clean anatase TiO2(101) surface, surface Ti atom (bonded to 5 O, and to O of the adsorbate; 0.5 Å below the adsorbate-free surface's top heavy atom) beside the adsorbed product of the step MoO2Cl* → MoO2* + Cl* (earlier: MoO2Cl2 dissociates at its bond to Cl), coverage 0.86 × 10¹⁴ cm⁻² by r2SCAN+rVV10 (remark: the product may have lower forms) -> Ti-O bond length (min) 1.80 Å, longest Ti–O bond 2.17 Å, surface–adsorbate Ti–O bond length 1.99 Å
unimolecular decomposition of AlH(OH)(g) to Al(OH)(g) and H(g) by CCSD(T)//ωB97X-D3(BJ) (remark: not checked against measurements) -> bond strength (BDE, 0 K) 1.45 eV
H2O adsorbed on Ru(0001) already carrying 11.8 O adatoms per square nanometre, A = 1.02 nm² by r2SCAN+rVV10//rev-vdW-DF2 (remark: the same calculation in rev-vdW-DF2 missed its lab check on clean surfaces; the layer rearranges into a higher form than its reference, and a lower one may exist) -> adsorption energy, with more negative values meaning stronger binding -0.91 eV, ΔΔE_ads vs. clean surface (positive = weaker binding) -0.16 eV
gas-phase dissociation MoCl5(NHtBu) → MoCl4(NHtBu) + Cl by ωB97M-V//ωB97X-D3(BJ) (remark: not checked against measurements; the neutral has a lower form) -> bond strength (BDE, 0 K) 0.96 eV
underdense amorphous InGaZnO4 of density 4.75 g/cm³, O atom (bonded to 3 In; 3.05 Å from the defect) at an O vacancy (charge +2; the missing O was bonded to 3 In; nearest metals In at 2.2 Å, In at 2.3 Å, In at 2.6 Å, Ga at 3.3 Å and Zn at 3.7 Å) by HSE06 on r2SCAN geometries (remark: such values missed their lab check; a learned potential made the glass; includes a lasting rearrangement of the glass) -> ¹⁷O C_Q 5.86 MHz
a single Mg adatom on Si(111), with one CH3 on each top Si atom by rev-vdW-DF2 (remark: the same calculation in r2SCAN+rVV10 missed its lab check on metal adatoms) -> Eb of the adatom relative to the free atom (negative = bound) -0.121 eV
interstitial O atom in the vicinity of the SiO2/Si3N4 interface, z = 5.5 Å into a-SiO2 (z = 0 at interface 1), nearest bonded atoms 2 Si at q = 0 and 2 Si at q = -2 by TASK (remark: one site in one model; shallow levels aren't counted; the defect moves or rebonds away from this site; its depth differs with its charge) -> q(EF = E_VBM), a-Si3N4 0.00 e, stable charge state at the CBM of amorphous Si3N4 -2 e
amorphous SiO2 with 4.1 OH per nm², reaction O-H* + SiH2I2 → O-SiHI2* + H2, 1.45 nm² cell by rev-vdW-DF2//r2SCAN+rVV10 (remark: r2SCAN+rVV10 missed its lab check on barriers; one patch of a glass that a learned potential made; the slab has a lower form) -> Ea from the adsorbed state 1.37 eV, TS energy relative to separated reactants 0.70 eV
aniline/W(110) adsorption system with a clean substrate surface, molecular adsorption, coverage 0.88 nm⁻² by vdW-DF2 -> shortest bond from adsorbate C to surface W 2.32 Å
hexagonal ZrB2 (zirconium diboride) in #191, AlB2-type crystal, [0001] shear loading on (11-20), cell otherwise free to relax by r2SCAN meta-GGA (remark: not checked against measurements; approximate; only a few wavevectors were tested) -> ideal strength (true stress, limited by phonon instability) 46.6 GPa, γ_eng at first instability 23.9 %
GaP (gallium phosphide), In-on-Ga substitution (In_Ga), neutral point defects, number density 1·10²⁰ cm⁻³ by HSE06 (partly with r2SCAN force constants) + T-matrix and Boltzmann transport (remark: the same calculation in r2SCAN missed its lab check) -> lattice thermal conductivity κL at 200 K 80.8 W m-1 K-1, lattice thermal conductivity κL at 400 K 42.1 W m-1 K-1, lattice thermal conductivity κL at 600 K 29.1 W m-1 K-1
wurtzite AlN in P63mc, N on Al's site, charge +3, spin 1/2, about Cs symmetry, nucleus: N with 3 Al at 1.88 to 1.91 Å, with the most spin by HSE06 hybrid DFT -> integrated p spin density inside the atomic PAW sphere 0.523 electrons